Task: estimate the r2SCAN+rVV10 result for orthorhombic Ag2 Ge1 K2 Se4 (space group Fddd, #70).
Answer: mh* (∥ c) 0.49 m0, b-axis hole effective mass 1.4 m0 and hole effective mass along [100] 2.7 m0

Task: estimate the DFT (r2SCAN) result for rhombohedral Ca6 Eu1 O17 P4 (space group R-3m, #166).
Answer: mean Bader effective charge QB of Ca 1.63 e, mean Bader effective charge QB of Eu 1.72 e, mean Bader effective charge QB of P 3.87 e and mean Bader effective charge QB of O -1.59 e

Task: estimate the r2SCAN+U+rVV10 result for tetragonal Br2 Cl4 Cs2 Mn1 (space group I4/mmm, #139).
Answer: cesium 5p occupation number per atom 6.0, centre of gravity of the occupied Cs 5p states with respect to the top of the valence band -6.16 eV, manganese 3d occupation number per atom 5.1, centre of gravity of the occupied Mn 3d states with respect to the top of the valence band -4.01 eV, bromine 4p occupation number per atom 5.4 and centre of gravity of the occupied Br 4p states with respect to the top of the valence band -1.17 eV

Q: What does DFT (r2SCAN) give for hexagonal In1 Pt1 Tb1 (space group P-62m, #189)?
A: The ΔEf is -1.1 eV atom⁻¹.

Q: What does r2SCAN+U+rVV10 give for triclinic Co9 Fe1 O20 (space group P-1, #2)?
A: The elastic constant C45 is -0.4 GPa, the elastic constant C46 is 4.0 GPa and the elastic constant C56 is -0.2 GPa.

Task: estimate the r2SCAN+rVV10 result for monoclinic Hg3 S2 Se1 Tl6 (space group C2/m, #12).
Answer: real dielectric function ε1(633 nm) 14 and imaginary part of the relative permittivity at 633 nm 10

Task: estimate the r2SCAN+rVV10 result for monoclinic Pt1 Rh5 Te12 (space group C2/m, #12).
Answer: total DOS at the Fermi energy calculated with SOC 0.43 per eV per atom

Q: What does DFT (r2SCAN) give for rhombohedral Au1 Pd3 Sb8 (space group R-3, #148)?
A: The Pd 4d partial density of states at the Fermi level per eV per Pd atom is 0.18, the Au 5d partial density of states at the Fermi level per eV per Au atom is 0.12, the Sb 5s partial density of states at the Fermi level per eV per Sb atom is 0.051 and the Sb 5p partial density of states at the Fermi level per eV per Sb atom is 0.28.

Q: What does r2SCAN+rVV10 give for triclinic C12H30N2O14 (space group P-1, #2)?
A: The shortest H–O distance is 0.98 angstrom, the shortest C–H distance is 1.09 angstrom, the shortest O–N distance is 1.22 angstrom and the shortest C–O distance is 1.42 angstrom.

Task: estimate the r2SCAN+U result for triclinic Mn1 Na4 O6 Sb1 (space group P1, #1).
Answer: formation energy relative to the convex hull 6 meV atom⁻¹, ρ 4.41 g/cm3 and E_form (SOC) -1.943 eV atom⁻¹

Measurements on Ge1 P4 Rb4 S12 (monoclinic) find a band gap of 3.0 eV.
Q: What does hybrid DFT (HSE06) give for monoclinic Ge1 P4 Rb4 S12 (space group C2/c, #15)?
A: The computed Eg (direct) is 3.20 eV and the computed band gap with SOC is 3.16 eV.

Task: estimate the DFT (r2SCAN) result for tetragonal Fe1 Nb3 Ta4 (space group P4/mmm, #123).
Answer: unscreened plasma energy of the conduction electrons 6.39 eV, smallest principal value of unscreened ħω_p 4.55 eV, position of the lowest plasmon resonance 21.08 eV, −Re(ε)/Im(ε) at a wavelength of 633 nm 0.37, total solar absorptance of an opaque surface 33 % and VLT (10 nm film) 24 %

Task: estimate the DFT (r2SCAN) result for tetragonal Al1 Fe4 Ti3 (space group P4/mmm, #123).
Answer: elastic constant C11 405 GPa, elastic constant C12 105 GPa, elastic constant C13 104 GPa, elastic constant C33 401 GPa, elastic constant C44 89.1 GPa and elastic constant C66 106 GPa

Q: What does DFT (r2SCAN) give for orthorhombic Co6 Ga6 Mg1 (space group Immm, #71)?
A: The Co–Co nearest-neighbor distance is 2.46 angstrom, the shortest Co–Ga distance is 2.48 angstrom and the shortest Mg–Ga distance is 2.83 angstrom.

Task: estimate the DFT (r2SCAN) result for Ru-99 Moessbauer spectrometry of orthorhombic Hf1 Ru4 Ti3 (space group Pmmm, #47).
Answer: average isomer shift relative to Ru metal -0.01 mm/s

Q: What does DFT (r2SCAN) give for cubic Mo1 Nb3 (space group Fm-3m, #225)?
A: The L* (CIELAB colour) is 81, the a* value is 0.00, the colour coordinate b* is -1 and the C* is 1.

Q: What does DFT (r2SCAN) give for tetragonal Ga1 In15 Mg4 (space group P4/mmm, #123)?
A: The cell volume per atom is 24 Å³ per atom.

Task: estimate the DFT (r2SCAN) result for orthorhombic Mo1 Pt1 Ru1 V1 (space group Pmmm, #47).
Answer: bandwidth of hyperbolic dispersion 0.00 eV and average imaginary part of the interband relative permittivity (800–2500 nm) 40

Task: estimate the DFT (r2SCAN) result for Ba3Zn2In2 (space group C2/m).
Answer: absorption cross section per particle volume (C_abs/V) for a small sphere immersed in water, 400 to 700 nm 27 μm²/μm³ and absorption cross section per particle volume (C_abs/V) for a small sphere immersed in water, 700 to 1350 nm 6.2 μm²/μm³

Task: estimate the r2SCAN+rVV10 shifted to the HSE06 gap result for vacancy-ordered double perovskite thallium hexachlorozirconate (space group Fm-3m, #225).
Answer: energy at which direct absorption first reaches 10 per micrometre 5.06 eV, α_dir(589 nm) 0.00 per μm and theoretical maximum power conversion efficiency of a 0.5 μm thick solar cell from direct absorption 0.0 %

Task: estimate the DFT (r2SCAN) result for orthorhombic Ag2 Au1 Ca3 (space group Cmmm, #65).
Answer: unscreened plasma frequency 6.03 eV, r.m.s. Fermi speed 6.73 ×10⁵ m/s, product of electrical resistivity ρ and carrier mean free path λ 10.2 ×10⁻¹⁶ Ω m², minimum plasma energy ħω_p 5.82 eV, largest principal value of ωp 6.28 eV and ρλ product along the best axis 9.68 ×10⁻¹⁶ Ω m²

Q: What does DFT (r2SCAN) give for tetragonal Ge1 Mn3 Rh4 (space group I4/mmm, #139)?
A: The interband ε2 at 3 eV is 13 and the interband ε2 at 5 eV is 10.

Task: estimate the r2SCAN+rVV10 result for monoclinic C10H8I4N2Pd (space group P21/c, #14).
Answer: formation energy relative to the convex hull 292 meV atom⁻¹, cohesive energy 4.61 eV atom⁻¹, ρ 3.00 g/cm3 and E_form (SOC) 0.022 eV atom⁻¹

Q: What does r2SCAN+rVV10 give for Sr5GeBi2 (space group Pnma)?
A: The energy spacing of the two uppermost valence bands is 0.00 eV.